We ran PET-OMAD-S (machine-learned potential) on In5GaAl2O12 [P1] (+1% biaxial strain in the (100) plane) and found that its energy relative to the unstrained cell is 1.697 meV/atom and its mean in-plane stress, positive in tension is 2.335 GPa.

We ran r2SCAN on Ni2AgCuIn2 [P3m1] (-3% biaxial strain in the (11-20) plane) (remark: doubtful) and found that its energy relative to the unstrained cell is 17.29 meV/atom.